First-principles data

Crystal	Space group	Functional	Result
Ni3Pt2Ga2	C2/m	r²SCAN	Ni 3d PDOS at EF (states/eV/Ni atom) 0.93; Pt 5d PDOS at EF (states/eV/Pt atom) 0.33; Ga 4s PDOS at EF (states/eV/Ga atom) 0.072; Ga 4p PDOS at EF (states/eV/Ga atom) 0.19
Ca2GaGe	P21/m	r²SCAN	Ca 3d PDOS at EF (states/eV/Ca atom) 0.31; Ga 4s PDOS at EF (states/eV/Ga atom) 0.013; Ga 4p PDOS at EF (states/eV/Ga atom) 0.52; Ge 4s PDOS at EF (states/eV/Ge atom) 0.006; Ge 4p PDOS at EF (states/eV/Ge atom) 0.25
La3RhIn5	P-62m	r²SCAN	La 5d PDOS at EF (states/eV/La atom) 0.54; La 4f PDOS at EF (states/eV/La atom) 0.055; Rh 4d PDOS at EF (states/eV/Rh atom) 0.39; In 5s PDOS at EF (states/eV/In atom) 0.031; In 5p PDOS at EF (states/eV/In atom) 0.33
BiSc6Te5	C2/m	r2SCAN+rVV10	Bi 6s PDOS at EF (states/eV/Bi atom) 0.006; Bi 6p PDOS at EF (states/eV/Bi atom) 0.10; Sc 3d PDOS at EF (states/eV/Sc atom) 1.16; Te 5s PDOS at EF (states/eV/Te atom) 0.006; Te 5p PDOS at EF (states/eV/Te atom) 0.062
Y4GeSe2S	P2/m	r²SCAN	Y 4d PDOS at EF (states/eV/Y atom) 0.53; Ge 4s PDOS at EF (states/eV/Ge atom) 0.003; Ge 4p PDOS at EF (states/eV/Ge atom) 0.11; Se 4p PDOS at EF (states/eV/Se atom) 0.072; S 3p PDOS at EF (states/eV/S atom) 0.048
Y3CoSi2	Pnma	r²SCAN	Y 4d PDOS at EF (states/eV/Y atom) 0.45; Co 3d PDOS at EF (states/eV/Co atom) 0.93; Si 3p PDOS at EF (states/eV/Si atom) 0.23
CaPd4Bi	F-43m	r²SCAN	Ca 3d PDOS at EF (states/eV/Ca atom) 0.24; Pd 4d PDOS at EF (states/eV/Pd atom) 0.72; Bi 6s PDOS at EF (states/eV/Bi atom) 0.042; Bi 6p PDOS at EF (states/eV/Bi atom) 1.03
NdCoGe	P4/nmm	r²SCAN	Nd 5d PDOS at EF (states/eV/Nd atom) 0.37; Co 3d PDOS at EF (states/eV/Co atom) 0.49; Ge 4s PDOS at EF (states/eV/Ge atom) 0.006; Ge 4p PDOS at EF (states/eV/Ge atom) 0.18